Calculated properties

Task: estimate the r2SCAN+rVV10 result for monoclinic CeHCl5 (C2/c).
Answer: atomic volume 26.2 A^3/atom

Task: estimate the r2SCAN+rVV10 result for cubic Tl3VS4 (thallium vanadium sulfide) (I-43m).
Answer: bandgap pressure coefficient α_P -63.0 meV/GPa, calculated slope of E_g versus the natural logarithm of volume 1.88 eV, calculated volume deformation potential of the minimum direct band gap 1.88 eV and B 29.9 GPa